Ta2AsP (010) (space group Imm2), 8.6 Å thin film
functional: PBE
γ_surf: 2.55 J/m2

chromium(II) selenide (11-20) (space group P63/mmc), 7.4 Å thin film
functional: PBE
remark: not the ground state; doubtful: it includes the strain energy of another functional's geometry
γ_surf: 0.52 J/m2

wurtzite cadmium sulphide (11-20), 8.3 Å thin film
functional: PBEsol
γ_surf: 0.39 J/m2

PtNiGeSi (space group Pmn21), (100) surface, 3.5 Å film
functional: PET-OMat-S (machine-learned potential)
γ_surf: 1.01 J/m2

B11 ZrAg (001), 19.6 Å thin film
functional: rev-vdW-DF2
remark: doubtful: it includes the strain energy of another functional's geometry
γ_surf: 2.52 J/m2

HfZrN2 (space group P-6m2), (11-20) surface, 4.8 Å film
functional: MACE-MPA-0 (machine-learned potential)
γ_surf: 2.24 J/m2

trigonal Te (space group P3121), (10-11) surface, 9.5 Å film
functional: PET-OMAD-S (machine-learned potential)
γ_surf: 0.10 J/m2

rock-salt rubidium fluoride (001), 17.2 Å thin film
functional: PBEsol
remark: doubtful: it includes the strain energy of another functional's geometry
γ_surf: 0.16 J/m2

pyrite-type palladium diselenide (010), 6.3 Å thin film
functional: PBEsol
γ_surf: 0.33 J/m2

copper (110), 6.3 Å thin film
functional: LDA (VWN)
remark: doubtful: it includes the strain energy of another functional's geometry
γ_surf: 2.08 J/m2
measured: Cu (Fm-3m): mean surface energy 1.75 J/m² (in ultra high vacuum or helium)

Ga3AlN3P (010) (space group Cm), 8.3 Å thin film
functional: r²SCAN
γ_surf: 0.90 J/m2

Al2GaP2As (space group Imm2), (010) surface, 3.9 Å film
functional: PBE
γ_surf: 0.60 J/m2

dhcp cobalt (0001) (space group P63/mmc), 13.9 Å thin film
functional: r²SCAN
remark: doubtful: it includes the strain energy of another functional's geometry
γ_surf: 2.25 J/m2
measured: Co (phase not stated): mean surface energy 2.282 J/m² (high temperature, printed temperature unit doubtful)

TiNbO4 (space group Cmmm), (010) surface, 10.0 Å film
functional: LDA
γ_surf: 0.83 J/m2

Al4P3As (space group R3m), (11-20) surface, 7.9 Å film
functional: PBE
γ_surf: 0.82 J/m2

YSc2AlN4 (010) (space group Cm), 7.9 Å thin film
functional: PET-OMAD-S (machine-learned potential)
γ_surf: 2.59 J/m2